Calculations on copper(I) oxide (#224) with r2SCAN yield an electronic permittivity by r2SCAN of 8.23. Experimentally, Cu2O (Pn-3m) has an electronic permittivity of 6.2 (298 K).
Calculations on K<sub>2</sub>NaSbSeS<sub>3</sub> (#8) with a learned potential, harmonic, on a structure that the potential relaxed and DFT didn't yield a lowest optical phonon at Γ (negative if imaginary) by a learned potential of 68 cm⁻¹, a highest phonon at Γ without the LO shift by a learned potential of 384 cm⁻¹, a lowest phonon among the waves that double the cell (negative if imaginary) by a learned potential of -7 cm⁻¹ and a top of the phonon spectrum by a learned potential of 402 cm⁻¹.